DFT results

| Formula | Space group | Functional | ΔH_f [eV per atom] | experiment |
|---|---|---|---|---|
| AlFeGaO₆Rh | P3m1 | r2SCAN+U | -2.00 | - |
| IrNi | R-3m | r2SCAN | 0.02 | - |
| hexagonal CoS | - | r2SCAN+rVV10 | -0.40 | formation enthalpy = -80.8 kJ/mol (298 K) |
| Fe₂MgY | Pmma | r2SCAN | 0.00 | - |
| F₃Fe | P4₂/mnm | r2SCAN+U | -2.60 | F3Fe (R-3c): formation enthalpy = -1042 kJ/mol (298 K) |
| As₄Ca₄Hf | Pnma | r2SCAN | -1.25 | - |
| Al₃In₂N₅ | P2₁ | r2SCAN | -0.99 | - |
| B₂GaPt₂ | P6₃/mmc | r2SCAN | -0.08 | - |
| H₁₀Y₇Zn₂ | I4/mmm | r2SCAN | -0.71 | - |
| N₂O₇Pt | Cmme | r2SCAN+rVV10 | -0.20 | - |
| Cr2Si5O12 | Cmmm | r2SCAN+U | -2.82 | - |
| AlHfLiPt | F-43m | r2SCAN | -0.96 | - |